Calculated properties

amorphous Si3N4 with 4.3 NH2 and 4.3 NH per nm², reaction NH2* + HexSH → C6H13S* + NH3 (HexSH = hexanethiol), 1.16 nm² cell by ωB97M-V//r2SCAN+rVV10 (remark: r2SCAN+rVV10 missed its lab check on barriers; a higher saddle may lie on the way; its edge-sharing tetrahedra may be unusually reactive; one patch of a glass that a learned potential made; the slab has a lower form) → transition-state energy relative to the adsorbed state 1.01 eV, transition-state level, with the zero of energy at the separated reactants 0.11 eV
a-HfO₂ with a surface OH coverage of 6.7 per nm², reaction O-H* + HfI4 → O-HfI3* + HI, A = 1.19 nm² per cell by optB88-vdW//r2SCAN+rVV10 (remark: r2SCAN+rVV10 missed its lab check on barriers; one patch of a glass that a learned potential made) → transition-state energy relative to the adsorbed state 0.68 eV, transition-state level, with the zero of energy at the separated reactants -1.98 eV
bare Mo(110) surface, reaction MoO2Cl2 → MoO2Cl* + Cl* (dissociative adsorption), A = 1.12 nm² per surface cell by r2SCAN+rVV10 (remark: this method missed its lab check on barriers; a lower path may exist; no saddle was found) → activation energy relative to the initial point of the path 0.00 eV
monoclinic ZrO₂(1̄11) ALD starting surface with 4.5 bridging hydroxyls (OH) per nm², reaction O-H* + (O)2Zr(NMe2)2* → (O)3Zr(NMe2)* + HNMe2 (later ligand exchange; following O-H* + Zr(NMe2)4 → O-Zr(NMe2)3* + HNMe2 and then O-H* + O-Zr(NMe2)3* → (O)2Zr(NMe2)2* + HNMe2; the grafted Zr is bonded to four O of the surface), A = 1.33 nm² per surface cell by HSE06-D3(BJ)//r2SCAN+rVV10 (remark: r2SCAN+rVV10 missed its lab check on barriers; may be largely strain) → activation energy from an intermediate 0.69 eV, activation energy of the reverse reaction starting from the adsorbed products 0.54 eV, overall barrier height, largest energy difference between any state and a later, higher one, counting desorption 1.80 eV
otherwise H-covered Si(001) with a (2×1) reconstruction, reaction SiH2Cl* + H* → SiH2* + HCl(g) (elimination from an adsorbed fragment; the group's Cl leaves with the other site's H, and its Si atom bonds to that site) at neighbouring atoms of two dimers in one row (Si-SiH2Cl and Si-H), A = 2.36 nm² per surface cell by HSE06-D3(BJ)//r2SCAN+rVV10 (remark: not checked against measurements) → activation energy relative to the initial point of the path 2.92 eV, activation energy of the reverse reaction starting from the adsorbed products 1.07 eV, overall barrier height, largest energy difference between any state and a later, higher one, counting desorption 2.92 eV
bare anatase TiO₂(101) surface, etch step CHF3(g) → CHF2 (on 1 O and 1 Ti) + F (on 1 Ti) (CHF3 breaking its C-F bond), surface area of 1.16 nm² per cell by r2SCAN+rVV10 (remark: not checked against measurements) → intrinsic barrier from the adsorbed state 1.59 eV, relative energy of the transition state, with the separated reactants as zero 1.06 eV, activation barrier in the reverse direction 2.39 eV, overall barrier (largest rise from any state to a later one) 1.59 eV
bare Ru(0001), reaction FC6H4NH2 → C6H5FN* + H* (by N-H scission), 1.01 nm² cell by RPBE//r2SCAN+rVV10 (remark: r2SCAN+rVV10 missed its lab check on barriers) → transition-state energy relative to the adsorbed state 0.95 eV, transition-state level, with the zero of energy at the separated reactants 0.24 eV
fluorinated alpha-Al₂O₃(0001), 10.2 F/nm², ligand transfer F* + SiCl4 → Cl* + SiFCl3, which hands Cl to a top Al atom (originally bonded to 2 O and 2 F), surface area of 1.37 nm² per cell by rev-vdW-DF2//r2SCAN+rVV10 (remark: r2SCAN+rVV10 missed its lab check on barriers; the starting site has a lower form) → intrinsic barrier from the adsorbed state 0.47 eV, relative energy of the transition state, with the separated reactants as zero 0.23 eV, E_a,rev (from the adsorbed products) 0.88 eV, maximum energy climb along the path through desorption, from any state to a later one 0.47 eV
hydrogen-passivated Ge(100)-2×1 surface with one hydrogen atom on each dimer atom, etch step (*Ge)2GeF2 + HF(g) → (*Ge)GeF3 + *GeH (HF breaking the Ge-Ge back bond; once the site has reacted with 1 HF), simulation cell of 1.28 nm² by rev-vdW-DF2//r2SCAN+rVV10 (remark: r2SCAN+rVV10 missed its lab check on barriers) → ΔE‡ relative to the adsorbed reactants 1.79 eV, transition-state energy minus the sum of the isolated reactant energies 1.35 eV, backward activation energy E_a,b 1.35 eV
OH-terminated SiO₂(101) (α-cristobalite, single silanols, 4.9 OH nm⁻²), etch step (*O)3Si(NH2) + HCl(g) → (*O)3SiCl + NH3(g) (HCl replacing NH2), simulation cell of 1.63 nm² by HSE06-D3(BJ)//r2SCAN+rVV10 with a CCSD(T) cluster correction (remark: r2SCAN+rVV10 missed its lab check on barriers; a higher saddle may lie on the way; the saddle covers only a later part of the step) → barrier height above the first point on the reaction path 0.68 eV, transition-state energy minus the sum of the isolated reactant energies 0.01 eV
amorphous MoO3 with 4.1 OH per nm² (a model of molybdenum's native oxide), reaction O-H* + SiMe3(NMe2) → O-SiMe3* + HNMe2 (SiMe3(NMe2) = (dimethylamino)trimethylsilane), 1.46 nm² cell by rev-vdW-DF2//r2SCAN+rVV10 (remark: r2SCAN+rVV10 missed its lab check on barriers; a lower, reacted state exists; an electron probably moves on adsorption; from a constrained structure, not a true saddle; one patch of a glass that a learned potential made; the adsorbed molecule is an ion) → transition-state energy relative to the adsorbed state 0.33 eV
bare Cu(111) surface, reaction CHO2* → H* + CO2 at a full inhibitor layer of HCOOH (bound by HCOOH → CHO2* + ½ H2; 6.7 per nm²), A = 1.48 nm² per cell by optB88-vdW//r2SCAN+rVV10 (remark: r2SCAN+rVV10 missed its lab check on layers' densities and losses; a higher saddle may lie on the way; other bonds change too) → activation energy barrier 0.91 eV
H-passivated Si(110), reaction H* + H* → H2(g) (recombinative desorption) at two bonded surface atoms (Ge-H and Ge-H), A = 1.25 nm² per surface cell by HSE06-D3(BJ)//r2SCAN+rVV10 with a CCSD(T) cluster correction (remark: r2SCAN+rVV10 missed its lab check on barriers; a higher saddle may lie on the way; other bonds change too; the surface rearranged as it relaxed) → reaction barrier 2.70 eV, activation energy of the reverse reaction starting from the adsorbed products 1.18 eV
otherwise H-terminated 4H-SiC(0001) with bilayer steps, reaction C2H2(g) → C2H2* (addition to dangling bonds; one C atom bonds to the bare site) at a bare C atom at a step's edge, C-H at a neighbouring site, 2.62 nm² periodic surface cell by ωB97M-V//r2SCAN+rVV10 with a CCSD(T) cluster correction (remark: r2SCAN+rVV10 missed its lab check on barriers) → forward reaction barrier from the adsorbed state 0.42 eV, ΔE‡ measured from the infinitely separated reactants 0.19 eV, ΔE‡_rev 1.04 eV, overall energy barrier (largest rise from any state to a later one) 0.42 eV
methyl-terminated OSG (SiCOH) with Me/Si = 1.0 (Si₂₂C₂₂O₃₃H₆₆ cell), reaction Si-CH3 + HCl → Si-Cl + CH4 of one molecule with one Si-CH3 bond, for the bond with the lowest-energy transition state found by rev-vdW-DF2 on r2SCAN+rVV10 geometries (remark: barely checked against measurements; the glass is a bond-switching model; probably about 0.2 eV too low, to judge by coupled cluster on molecules) → activation energy relative to the molecule's lowest-energy state next to the bond 1.48 eV
amorphous InGaZnO4 with 6.9 OH per nm², reaction O-H* + O-Hf(NEtMe)3* → (O)2Hf(NEtMe)2* + HNEtMe (later ligand exchange; following O-H* + Hf(NEtMe)4 → O-Hf(NEtMe)3* + HNEtMe; the grafted Hf is bonded to two O of the surface), 1.16 nm² cell by HSE06-D3(BJ)//r2SCAN+rVV10 (remark: r2SCAN+rVV10 missed its lab check on barriers; a higher saddle may lie on the way; may be largely strain; one patch of a glass that a learned potential made) → activation energy relative to the initial point of the path 0.44 eV, activation energy of the reverse reaction starting from the adsorbed products 0.30 eV
clean m-WO₃(001), etch step COF2(g) → COF (on 1 O) + F (on 1 W) (COF2 breaking its C-F bond), surface area of 1.08 nm² per cell by RPBE//r2SCAN+rVV10 (remark: not checked against measurements; a higher saddle may lie on the way) → intrinsic barrier from the adsorbed state 1.43 eV, relative energy of the transition state, with the separated reactants as zero 1.58 eV, activation barrier in the reverse direction 0.34 eV, overall barrier (largest rise from any state to a later one) 1.58 eV
clean TiN(100), reaction C5H13O2Si* → C3H7* + C2H6O2Si* at a full inhibitor layer of trimethoxy(propyl)silane (bound by Si(nPr)(OMe)3 → SiC5H13O2* + CH3O*; 1.7 per nm²), A = 1.78 nm² per cell by optB88-vdW//r2SCAN+rVV10 (remark: r2SCAN+rVV10 missed its lab check on layers' densities and losses; an unconfirmed saddle; the saddle may be that of another motion) → activation energy barrier 1.57 eV
bare W(110) surface, reaction AlEt3 → C6H14Al* + H* (by C-H scission; AlEt3 = triethylaluminium), A = 1.13 nm² per cell by RPBE//r2SCAN+rVV10 (remark: r2SCAN+rVV10 missed its lab check on barriers; a lower path may exist; a lower, reacted state exists) → transition-state energy relative to the adsorbed state 0.38 eV
non-crystalline HfAl₂O₅, reaction Al-O + NH3 → Al-NH2 + H-O of one molecule with one Al-O bond, for cleavage of one 1.8 Å bond selected for a low transition-state energy, where the attacked Al has 4 O neighbors and the departing O has 3 Al neighbors, with angles of 120° and 131° to the bond at that O by r2SCAN on r2SCAN+rVV10 geometries (remark: barely checked against measurements; a learned potential made the glass; other bonds change too; probably about 0.2 eV too low, to judge by coupled cluster on molecules; the search is unsure in glasses with a metal; includes the molecule's move from another atom, where it may react more easily) → activation energy relative to the molecule's lowest-energy state next to the bond 0.32 eV
clean Si(001)-(2×1), reaction BH3(g) → BH2* + H* (dissociative adsorption; BH2 goes to the As atom and H to the Si atom) at the two atoms of one dimer (bare Si and bare As), A = 2.36 nm² per surface cell by rev-vdW-DF2//r2SCAN+rVV10 (remark: r2SCAN+rVV10 missed its lab check on barriers; a barrierless path may exist; a higher saddle may lie on the way; the adsorbed state is at another site; the saddle may be that of another motion) → forward reaction barrier from the adsorbed state 1.05 eV
AlN(0001):H, reaction Al(CH3)3(g) + H* → Al(CH3)2* + CH4(g) (exchange with a surface group; the molecule's C atom bonds to the surface group's H atom, and the rest of the molecule stays on the surface) at a surface Al atom, 0.75 ML H coverage, 1.00 nm² surface cell by r2SCAN+rVV10 (remark: not checked against measurements; other bonds change too) → activation energy relative to the initial point of the path 1.97 eV, ΔE‡ measured from the infinitely separated reactants -0.10 eV, activation energy of the reverse reaction starting from the adsorbed products 1.89 eV
bare Pt(111) surface, reaction Mo(MeCp)(CO)2(NO) → Mo(MeCp)(CO)2* + NO* (Mo(MeCp)(CO)2(NO) = dicarbonyl(methylcyclopentadienyl)(nitrosyl)molybdenum), A = 1.07 nm² per cell by RPBE//r2SCAN+rVV10 (remark: r2SCAN+rVV10 missed its lab check on barriers; its electronic state is in doubt) → transition-state energy relative to the adsorbed state 0.17 eV, transition-state level, with the zero of energy at the separated reactants -0.39 eV
non-crystalline TiSi₂O₆, reaction Ti-O + H2O → Ti-OH + H-O of one molecule with one Ti-O bond, at a representative 1.81 Å Ti–O bond, with the attacked Ti coordinated by 4 O, and the leaving O by 1 Si and 1 Ti at 155° to that bond by rev-vdW-DF2 on r2SCAN+rVV10 geometries (remark: barely checked against measurements; a learned potential made the glass; other bonds change too; probably about 0.2 eV too low, to judge by coupled cluster on molecules; the search is unsure in glasses with a metal; the attacked bond doesn't fully break) → activation energy relative to the molecule's lowest-energy state next to the bond 0.80 eV